Computed values

formula  symmetry  method  work function φ [eV]
orthorhombic RhSi(010) surface  -  r²SCAN  4.82
monoclinic Pd4Cu3(11-1) surface  C2/m, #12  r²SCAN  4.83